DFT (PBEsol) predicts that DyTi2Co2 (space group I4/mmm, No. 139) (+0.75% uniaxial strain parallel to [100]) has a D(E) averaged from about 0.2 eV below to about 0.2 eV above EF of 2.404 states/eV per atom, a spin polarization P close to the Fermi level of -63.51 %, a highest spin magnetic moment among all atomic sites of 4.781 Bohr magnetons, an energy relative to the unstrained structure of 0.393 meV/atom and a uniaxial stress σ (positive in tension) of 1.028 GPa.
WC gives MoPt4 (space group I4/m) (-1% biaxial strain in the (001) plane) a D(E) averaged from about 0.2 eV below to about 0.2 eV above EF of 0.921 states/eV per atom.